Simulation summary

Compound  Space group  System  Functional  Density of states N(E) averaged over approximately E_F ± 0.2 eV [states/eV per atom]
hexagonal tungsten mononitride  P-6m2  (11-20) facet, film thickness 8.5 Å  PW91  0.492